Simulation summary

- Ti<sub>3</sub>CN<sub>2</sub> (C2/m, monoclinic), neutral Ti-site vacancy (VTi) (site 1 of 4), 36-atom supercell, referenced to the pure elements: PET-OMat-S (machine-learned potential) defect formation energy 4.0 eV
- ZrCuSiAs (P4/nmm, tetragonal), neutral Zr-site vacancy (VZr), 32-atom supercell, referenced to the pure elements: PBEsol defect formation energy 4.2 eV
- orthorhombic MgSiN<sub>2</sub>, neutral N-site vacancy (VN) (site 2 of 2), 32-atom supercell, referenced to the pure elements: MACE-MPA-0 (machine-learned potential) defect formation energy 4.5 eV
- ordered AlP<sub>0.5</sub>As<sub>0.5</sub> (P-4m2, tetragonal), neutral P-site vacancy (VP), 32-atom supercell, referenced to the pure elements: PET-OMat-S (machine-learned potential) defect formation energy 3.9 eV
- Hf<sub>3</sub>W<sub>3</sub>C<sub>5</sub> (Cm, monoclinic), neutral C-site vacancy (VC) (site 2 of 3), 33-atom supercell, referenced to the pure elements: PBEsol defect formation energy 1.1 eV
- Hf<sub>2</sub>ZrC<sub>3</sub> (P-3m1, trigonal), neutral interstitial C (C<sub>i</sub>), 24-atom supercell, referenced to the pure elements: PBE (remark: doubtful: it includes the strain energy of another functional's geometry) defect formation energy 4.0 eV
- ordered SnS<sub>1.5</sub>Se<sub>0.5</sub> (Ima2, orthorhombic), neutral interstitial S (S<sub>i</sub>), 24-atom supercell, referenced to the pure elements: PBE defect formation energy 1.0 eV
- AgInTe<sub>2</sub> (R-3m, rhombohedral), neutral Te on the In site (TeIn), 28-atom supercell, referenced to the pure elements: optB88-vdW (remark: doubtful: it includes the strain energy of another functional's geometry) defect formation energy 0.8 eV
- YHg (Pm-3m, cubic), neutral O interstitial defect (O<sub>i</sub>), yttrium-rich, 32 atoms/cell: r2SCAN defect formation energy -4.0 eV
- Si-I, neutral monovacancy (VSi), 54-atom supercell, referenced to the pure elements: spline MEAM (force field) defect formation energy 3.8 eV [expt.: Si (Fd-3m): vacancy formation energy = 3.6 eV (error 0.5 eV)]
- InGa<sub>2</sub>AlAs<sub>4</sub> (P-4m2, tetragonal), neutral As-site vacancy (VAs) (next to 2 Ga and 2 In), 64-atom supercell, referenced to the pure elements: LDA (remark: doubtful: it includes the strain energy of another functional's geometry) defect formation energy 2.7 eV
- Pb<sub>2</sub>ZrTiO<sub>6</sub> (P4mm, tetragonal), neutral interstitial Zr (Zr<sub>i</sub>), 30-atom supercell, referenced to the pure elements: PET-OMAD-S (machine-learned potential) defect formation energy 2.1 eV
- InAlSb2 (P3m1), neutral In vacancy, 36-atom cell, from the pure elements: r2SCAN (remark: doubtful: it includes the strain energy of another functional's geometry) defect formation energy 2.4 eV
- CuAl<sub>7</sub> (Cmmm, orthorhombic), neutral Cu on the Al site (CuAl) (next to 12 Al), copper-rich, 32 atoms/cell: PW91 (remark: doubtful: it includes the strain energy of another functional's geometry) defect formation energy -0.1 eV
- spinel CdIn<sub>2</sub>O<sub>4</sub> (Fd-3m, cubic), neutral H interstitial defect (H<sub>i</sub>), 28-atom supercell, referenced to the pure elements: PBE defect formation energy 0.5 eV
- BiSb<sub>5</sub>Te<sub>9</sub> (P1, triclinic), neutral Sb on the Te site (SbTe) (site 9 of 9), 30-atom supercell, referenced to the pure elements: r2SCAN+rVV10 (remark: doubtful: it includes the strain energy of another functional's geometry) defect formation energy 0.8 eV
- antiperovskite Ca<sub>3</sub>SnO (Pm-3m, cubic), neutral Sn-site vacancy (VSn), 35-atom supercell, referenced to the pure elements: PBE+D3(BJ) (remark: doubtful: it includes the strain energy of another functional's geometry) defect formation energy 4.5 eV
- AlInO<sub>3</sub> (R3c, rhombohedral), neutral Al-site vacancy (VAl), 40-atom supercell, referenced to the pure elements: PBE (remark: doubtful: it includes the strain energy of another functional's geometry) defect formation energy 12.2 eV
- CSi<sub>3</sub> (Pm, monoclinic), neutral O interstitial defect (O<sub>i</sub>), carbon-rich, 24 atoms/cell: LDA (remark: doubtful: it includes the strain energy of another functional's geometry) defect formation energy -3.7 eV
- ZnIn<sub>2</sub>Se<sub>4</sub> (I-4, tetragonal), neutral In-site vacancy (VIn) (site 1 of 2), 35-atom supercell, referenced to the pure elements: LDA (remark: doubtful: it includes the strain energy of another functional's geometry) defect formation energy 4.1 eV
- Hf<sub>2</sub>InC MAX phase, neutral C-site vacancy (VC), 32-atom supercell, referenced to the pure elements: LDA defect formation energy 3.6 eV
- ordered Ge<sub>0.8</sub>Si<sub>0.2</sub> (C2/m, monoclinic), neutral Si-site vacancy (VSi), silicon-rich, 30 atoms/cell: LDA defect formation energy 2.5 eV
- TiTaAl<sub>6</sub> (P4/mmm, tetragonal), neutral Ta-site vacancy (VTa), 32-atom supercell, referenced to the pure elements: WC (remark: doubtful: it includes the strain energy of another functional's geometry) defect formation energy 1.7 eV
- full-Heusler Co<sub>2</sub>CrSi, neutral Co-site vacancy (VCo), 32-atom supercell, referenced to the pure elements: LDA defect formation energy 0.7 eV